| compound | theory | remark | energy of the substitutional Mn above the most stable state of Mn there [eV] | energy of the pair of substitutional Mn and a vacancy on Ru sites above the most stable state of Mn there [eV] |
|---|---|---|---|---|
| bulk diffusion of Mn in Ru | GGA-PBEsol | the same calculation in r2SCAN missed its lab check | 0.00 | 3.13 |